Computed values

| formula | system | functional | remark | thermodynamic charge-state transition energy (+2/+1) from the valence band top of GaAs [eV] |
|---|---|---|---|---|
| As vacancy with extra F near the As-terminated GaAs(001)/Al$_2$O$_3$ interface | 0.7 Å deep in GaAs, interface 1, top As-terminated GaAs(001)/Al$_2$O$_3$ interface | HSE06 | one site in one model; a metastable level; its depth differs with its charge; this method missed its lab check | 0.58 |